1. saddle point of the gas-phase WF6 + (CH3)2NNH2 → W(CH3N(CH3)NH)F5 + HF protolysis step, singlet reaction channel: ωB97X-D3(BJ) length of the forming H–F bond 1.18 Å, Mayer bond order of the developing hydrogen–fluorine bond 0.46
2. gaseous BiOF, name: fluorooxobismuth: ωB97M-V//ωB97X-D3(BJ) Bi 6p character of the added electron's orbital in the geometry-optimised anion 72 %, O 2p character of the added electron's orbital in the geometry-optimised anion 22 %, rms radius of the added electron's orbital at the anion equilibrium geometry 2.0 Å
3. CaF2 (Fm-3m), interstitial W: r²SCAN with HSE06 band edges (remark: a lower state may be missing; spin-orbit coupling matters here, and is left out; less sure for a partly filled d or f shell; an unsure finite-size correction; the host's gap may be too narrow) E(4+/3+) - E_VBM 3.28 eV, E_CBM - E(4+/3+) 6.16 eV, E(3+/2+) - E_VBM 4.45 eV, E_CBM - E(3+/2+) 4.99 eV, E(2+/+) - E_VBM 7.07 eV, E_CBM - E(2+/+) 2.37 eV
4. O-deficient, Al-doped monoclinic ZrO2 (P21/c), 12.5% of cation sites holding Al and 3.12% of O sites empty for charge neutrality, fully relaxed, single Zr28Al4O62 SQS: r²SCAN+rVV10 calculated density 5.558 g/cm3, effective IR-active phonon frequency 343 cm-1
5. L21 Ni2NbAl: RPBE (remark: not checked against measurements; the lattice has imaginary phonons at 295 K in one or more functionals) ρ₀λ product (constant mean free path approximation) 13.0 ×10⁻¹⁶ Ω m²
6. amorphous In-Ga-Zn oxide (In:Ga:Zn = 2:1:3), O atom (bonded to 2 Ga and 2 Zn at 1.93 to 2.19 Å), defect-free, quenched sample 2: r2SCAN (remark: such values missed their lab check; a learned potential made the glass) ¹⁷O quadrupolar coupling constant C_Q 3.50 MHz, asymmetry parameter η of the electric field gradient tensor 0.22
7. amorphous SrTiO3 network, reaction Sr-O + H2O → Sr-OH + H-O of one molecule with one Sr-O bond, for one 2.63 Å bond chosen for a low-energy transition state, attacked Sr bonded to 7 O, leaving O bonded to 1 Ti and 3 Sr at 90°, 118° and 145° to that bond: r²SCAN on r²SCAN+rVV10 geometries (remark: barely checked against measurements; a learned potential made the glass; other bonds change too; probably about 0.2 eV too low, to judge by coupled cluster on molecules; the search is unsure in glasses with a metal; the attacked bond doesn't fully break) transition-state energy relative to the gas-phase molecule and pristine glass -0.85 eV
8. dissociation of an isolated HfO2 molecule into HfO and O⁻ upon capture of a free electron: CCSD(T)//ωB97X-D3(BJ) (remark: not checked against measurements) thermochemical threshold at 0 K 3.92 eV
9. gas-phase reaction YCl2(NEtMe) → YCl2 + NEtMe: ωB97M-V//PBE0-D3(BJ) (remark: not checked against measurements) bond strength as the dissociation enthalpy at T = 298 K 370.5 kJ mol⁻¹, ΔrG (298 K, 1 bar) 316 kJ mol⁻¹, ΔrG (500 K, 1 bar) 277 kJ mol⁻¹, ΔrG (700 K, 1 bar) 239 kJ mol⁻¹
10. Sc-substituted wurtzite GaN (16.7% cation-site substitution), (0001) film, +1% biaxial strain, one Ga40Sc8N48 SQS: r²SCAN+rVV10 average Z*_Born(Ga) for directions perpendicular to c 2.68 e, mean Born effective charge of gallium parallel to the c axis 2.79 e, average Z*_Born(Sc) for directions perpendicular to c 2.99 e, mean Born effective charge of scandium parallel to the c axis 3.33 e, average Z*_Born(N) for directions perpendicular to c -2.73 e, mean Born effective charge of nitrogen parallel to the c axis -2.88 e
11. amorphous oxide with a metal composition of In:Ga:Zn = 3:1:1, In atom (bonded to 5 O; 3.81 Å from the defect) at an O vacancy (charge +2; the missing O was bonded to 2 In, 1 Ga and 1 Zn; nearest metals Zn at 2.1 Å, In at 2.4 Å, Ga at 2.5 Å, In at 2.7 Å and Zn at 3.3 Å): HSE06 on r²SCAN geometries (remark: such values missed their lab check, which had only other elements; a learned potential made the glass; includes a lasting rearrangement of the glass) nuclear quadrupole interaction constant C_Q(¹¹⁵In) 164 MHz
12. F-for-O substitution in amorphous In-Ga oxide with 2 In to every 1 Ga, O site, original bond lengths 1.90 Å (Ga), 2.03 Å (In), 2.18 Å (In): HISS (remark: a learned potential made the glass; not checked against measurements; one site in one model; includes a lasting rearrangement of the glass) E_CBM - E(+/-) -0.65 eV
13. gaseous GeMe3: PBE0-D3(BJ) interatomic distance between the central germanium atom and the carbon atom of the ligand 1.962 Å, partial charge on the central Ge from IAO population analysis 0.71 e, QTAIM charge on the central Ge 1.12 e
14. aqueous [NbOCl2(OH)2(H2O)]⁻, distorted octahedral, singlet: B3LYP-D4/C-PCM with no outer waters bond distance R(Nb–Cl) 2.490 Å, Nb–O(oxido) bond length 1.734 Å, bond distance between niobium and the hydroxyl oxygen 1.962 Å, bond length R(Nb–OH₂) 2.519 Å
15. bare (111) face of platinum, tricarbonyl(trimethylenemethane)ruthenium adsorbed on a full inhibitor layer of butanethiol (bound by BuSH → C4H9S* + ½ H2; 5.4 per nm²), less one molecule per cell,, slab cell with a surface area of 1.67 nm²: r²SCAN+rVV10 (remark: not checked against measurements) molecular adsorption energy (negative if bound) -0.57 eV
16. 2H-tungsten disulfide, point defect Co_W: r²SCAN+rVV10 (remark: this charge state isn't settled) cobalt Bader net charge at a total defect charge of +1 0.72 e, cobalt Bader net charge at a total defect charge of 0 0.76 e, cobalt Bader net charge at a total defect charge of -1 0.60 e
17. W(110) with 3.5 Cl per nm² on its terrace, etch step *WOCl + *Cl → WOCl2(g) (the W is an adatom, and takes Cl from the terrace), 1.13 nm² cell: r²SCAN+rVV10 (remark: not checked against measurements; the open-shell product is less sure) ΔE_rxn including desorption of the products 6.34 eV, desorption energy (E_des) of the gas-phase product 5.24 eV, desorption energy of the gaseous product relative to its most stable adsorbed state found 5.52 eV
18. hydrogenated a-SiCN containing 21 atom % H (Si46N32C26H28 supercell), reaction Si-N + NH3 → Si-NH2 + H-N of one molecule with one Si-N bond, at the bond with the lowest TS energy found: rev-vdW-DF2 on r²SCAN+rVV10 geometries (remark: barely checked against measurements; the glass is a bond-switching model; this glass's gap and easiest reactions may be those of defects; probably about 0.2 eV too low, to judge by coupled cluster on molecules; the molecule may have easier ways to react) activation barrier ΔE‡ referenced to the molecule's most stable precursor state at the bond 0.27 eV
19. polar orthorhombic (Pca21) HfO2 with Ti on 12.5% of the cation sites, (001) film at -2% biaxial strain, one quasi-random Hf28Ti4O64 cell, single domain, axis 1 the long one and 3 along the polarization as counted from fluorite: r²SCAN+rVV10 clamped-ion piezoelectric constant e33 0.68 C/m2, internal-strain contribution to the piezoelectric constant e33 -1.40 C/m2, elastic stiffness coefficient C33, clamped-ion contribution 468 GPa
20. β-Si3N4 (P63/m), Re on Si's site, net spin 2 μB at charge +1 and 1 μB at charge 0: r2SCAN (remark: such barriers missed their lab check, and real ones can be far lower) classical hole capture barrier at charge 0 from the configuration coordinate diagram 0.53 eV, hole capture barrier from Marcus theory (initial charge state 0) 0.51 eV
21. gaseous SnF⁻, triplet, anion of: tin monofluoride: ωB97X-D3(BJ) zero-point energy correction 0.028 eV, harmonic wavenumber (ωe) 455 cm-1
22. aqueous cleavage of the Sn-O bond of Sn(OH)3-OZn(OH)(H2O)2 (a cluster model of an oxide of In, Ga, Zn or Sn, such as IGZO or ITO) by HF with H3O⁺, 3 extra explicit H2O, [preassociated etchant] = 1 M, via initial coordination of the entering group to the metal: LC-ωPBE-D3(BJ)/SMD//B3LYP-D4 (remark: this method missed its lab check; in ωB97M-V/SMD it lies below a neighboring minimum, so is no barrier from that side; includes the metal's uptake of water; the metal may hold too few waters; forms with a further bridge, which can be much lower, were left out) ΔG‡ for Sn-O bond cleavage via TS3 measured from the separated reactants at 25 °C -144.9 kJ mol⁻¹
23. TiN(111)/HfO2(001)/TiN(111) heterostructure with HfO2 in the monoclinic phase, O atom (bonded to 1 Hf at 2.06 Å and 3 Ti at 2.12 to 2.19 Å; 1.2 Å outside the electrode's outer plane) in a stack: r2SCAN (remark: one small model of the interface) ground-state net Bader charge on the oxygen atom -1.39 e
24. SiH3 transfer from adsorbed cyclo[CH(SiH3)CHCHCHCH] to the Si-terminated PtSi(011) surface (indexed with b < a < c) to leave adsorbed Cp: harmonic transition-state theory on RPBE//rev-vdW-DF2 log₁₀ of the forward rate constant kf (s⁻¹) at 200 °C -2.6, log₁₀ of the forward rate constant kf (s⁻¹) at 300 °C 0.2, log₁₀ of the forward rate constant kf (s⁻¹) at 400 °C 2.2, log10 of the reverse rate constant in s⁻¹ at 300 °C, per site at unit coverages -1.8, reactive sticking coefficient at 300 °C (log10) -10.5